Task: estimate the scalar-relativistic r2SCAN result for an isolated pair of neutral Zr and In atoms (lowest electronic state found, spin-unrestricted).
Answer: ⟨S**2⟩ at r = 0.7 Å 3.77, ⟨S**2⟩ at r = 0.8 Å 3.77, ⟨S**2⟩ at r = 0.9 Å 3.77, ⟨S**2⟩ at r = 1 Å 3.77, ⟨S**2⟩ at r = 1.1 Å 3.77 and ⟨S**2⟩ at r = 1.2 Å 8.76

Task: estimate the PBEsol result for wurtzite AlN doped with 27.1% Sc on the cation sites ((0001)-oriented film at 0% biaxial strain, single Al35Sc13N48 special quasirandom structure) (remark: not checked against measurements).
Answer: static dielectric constant perpendicular to c at fixed strain 9.68 and static dielectric constant along c at fixed strain 12.91

Q: What does scalar-relativistic ωB97M-V give for a pair of neutral Be and Ca atoms in vacuum (unrestricted formalism, lowest electronic state obtained) (remark: unlike r2SCAN's)?
A: The difference between the numbers of majority- and minority-spin electrons at 0.125 Å is 2, the difference between the numbers of majority- and minority-spin electrons at 0.3 Å is 0.00, the difference between the numbers of majority- and minority-spin electrons at 2.4 Å is 0.00 and the difference between the numbers of majority- and minority-spin electrons at 2.6 Å is 0.00.

Task: estimate the r2SCAN+rVV10 result for the reaction Si-Si + H2O → Si-OH + H-Si of one molecule with one Si-Si bond in amorphous Si:H at 10 at.% H concentration (cell composition H12Si108) (at one 2.43 Å bond picked for a low transition state and for a low product, with the attacked Si bonded to 4 Si, and the leaving Si to 4 Si at angles of 62°, 91° and 119° to the bond, in the product) (remark: a learned potential made the glass).
Answer: d(Si_attacked–Si_leaving) 3.43 Å, Si–O distance (attacked atom to the molecule's O) 1.68 Å, distance d(O–H) between the molecule's O and the H being transferred 5.11 Å and internuclear distance r from the migrating H to the leaving-group Si 1.50 Å

Q: What does r2SCAN give for an In atom (bonded to 6 O; 3.29 Å from the defect) at interstitial H (charge -1; as H on metal; nearest metals Ga at 1.7 Å, Zn at 1.7 Å, Ga at 3.0 Å, In at 3.3 Å and Ga at 3.4 Å) in InGaZnO4 (amorphous) (remark: not checked against measurements; a learned potential made the glass; the structure isn't a minimum in HSE06; usually not the lowest form at this charge; without the cell's charged background, about 0.2 eV higher per unit of positive charge; with the core hole its sign may differ)?
A: The initial-state chemical shift of the In 1s binding energy from its mean in the defect-free film is -0.27 eV and the initial-state ΔBE(In 1s) vs. the same atom without the defect is -0.16 eV.

Q: What does transition-state theory on ωB97M-V//r2SCAN+rVV10 give for the reaction N-H* + HfCl4 → N-HfCl3* + HCl (first ligand exchange) on β-Si3N4(10-10) with 4.5 NH2 and 4.5 NH per nm² (1.32 nm² cell) (remark: r2SCAN+rVV10 missed its lab check on barriers; the products lie above the transition state)?
A: The log10 k (s⁻¹) for barrier crossing from the adsorbed state, 100 °C is 4.4, the log10 k (s⁻¹) for barrier crossing from the adsorbed state, 200 °C is 6.1, the log10 k (s⁻¹) for barrier crossing from the adsorbed state, 300 °C is 7.2 and the log10 k (s⁻¹) for barrier crossing from the adsorbed state, 400 °C is 8.0.

Task: estimate the CCSD(T)//PBE0-D3(BJ) result for the gas-phase reaction MoO2(OMe)2 → MoO2(OMe) + OMe (remark: not checked against measurements).
Answer: ΔH_diss(298 K) of the bond 403.9 kJ/mol

Q: What does r2SCAN-D4//ωB97X-D3(BJ) give for the reactant complex of the gas-phase oxidative addition Ir(acac)(CO) + SiH2Cl2 → IrH(SiHCl2)(acac)(CO) (singlet; acac: acetylacetonate) (remark: not checked against measurements)?
A: The enthalpy at 298 K with respect to the infinitely separated reactants is -98.1 kJ/mol.